Simulation summary

bixbyite In2O3 (space group Ia-3), Hf on In's site next to Mg on In's site, charge +1, spin 1/2, on the In site with 6 O at a mean 2.18 Å and the In site with 6 O at a mean 2.19 Å, about C1 symmetry, nucleus: In with 6 O at 2.13 to 2.19 Å, 2.19 Å from the atom with the most spin / r2SCAN on HSE06 geometries (remark: the isotropic part lacks core polarization) / isotropic hyperfine coupling constant a_iso for ¹¹⁵In: -164 MHz / axial hyperfine parameter b for indium-115 (with A∥ = a + 2b): -3.80 MHz